First-principles data

[r²SCAN with HSE06 band edges] ZrGe2O6 in C2/c (remark: only lower bounds): p type limit above valence band = 1.96 eV
[r2SCAN] ThCr2Si2-type SrCo2P2 (1 0 1), top layer a half-occupied layer of Sr, then Co: outer atoms move out from slab middle (Sr) = -0.22 Å
[r²SCAN+rVV10] Sc2Te1.125S1.875 in Fddd, random alloy: mean nearest neighbour distances (Sc–Te) = 2.87 Å, mean nearest neighbour distances (Sc–S) = 2.61 Å
[HSE06] Zn4P6N12S in I-43m, Mn replacing Zn: transition level above valence band (+1/0) = 0.43 eV, transition level below conduction band (+1/0) = 5.40 eV
[r²SCAN with HSE06 band edges] trigonal Y2O2S, Zr replacing Y, in the growth that favours it most: formation energy with Fermi level at valence band top (charge +1) = -2.68 eV, formation energy with Fermi level at valence band top (charge 0) = 0.82 eV, formation energy with Fermi level at valence band top (charge -1) = 4.94 eV
[r²SCAN with HSE06 band edges] Na8Ga2O7 in P2_1/c, Ga vacancy, site 4e at 0.19 0.72 0.15 (remark: further charges may be stable): unpaired electrons (charge +2) = 1, unpaired electrons (charge +1) = 0.00, unpaired electrons (charge 0) = 1, unpaired electrons (charge -1) = 0.00, unpaired electrons (charge -2) = 1, unpaired electrons (charge -3) = 0.00
[r2SCAN] delafossite CuAlO2 in R-3m: nearest neighbours (Cu–O) = 1.86 Å, nearest neighbours (Al–O) = 1.90 Å
[HSE06] rhombohedral NaAsF6 (0001), top layer a half-occupied layer of Na, then 3 F, from the bulk band edges: ionization potential = 11.77 eV
[r2SCAN] Ta3Ni2Si (1 1 1) in Fd-3m, top layer a half-occupied layer of Ta, then Si: work function = 4.34 eV
[r²SCAN with HSE06 band edges] La2SiO4Se in Pbcm, F replacing O, site 8e at 0.23 0.58 0.03: transition level above valence band (+1/-1) = 2.48 eV, transition level below conduction band (+1/-1) = 1.28 eV
[r²SCAN+rVV10 with HSE06 band edges] MgGeTe2 in R-3m, N replacing Te: transition level above valence band (0/-1) = 0.00 eV, transition level below conduction band (0/-1) = 0.63 eV
[r2SCAN] GaPAs (As fraction 0.636) in F-43m, chemically disordered alloy: mean nearest neighbour distances (Ga–P) = 2.38 Å, mean nearest neighbour distances (Ga–As) = 2.44 Å